When Zn2GaGe (R3m, No. 160) is calculated with PBEsol, the enthalpy of formation is 0.15 eV atom⁻¹.

We ran r2SCAN+rVV10 on Sn2Ge2S2TeSe (Pm) and found that its enthalpy of formation is -0.34 eV atom⁻¹.

When Au2SnSTe2 (P3m1) is calculated with optB88-vdW, the theoretical band gap E_g is 0.00 eV.

When Ga4NP2As (Pmm2, No. 25) (at the lattice parameters of Al4NP2As) is calculated with HSE06, the theoretical band gap E_g is 1.10 eV.

When ZnCuIrCa (R3m, No. 160) is calculated with MACE-MPA-0 (machine-learned potential), the enthalpy of formation is -0.23 eV atom⁻¹.

We ran HISS on Zn4CdTe5 (R3m, No. 160) and found that its V/N is 29.7 Å³/atom.

When NiZnRuTa (Pmmm, No. 47) is calculated with MACE-MPA-0 (machine-learned potential), the enthalpy of formation is -0.24 eV atom⁻¹.

When ZnMg3O4 (R-3m, No. 166) is calculated with r2SCAN, the relative energy vs. the Pm-3m polymorph is 2.58 meV atom⁻¹.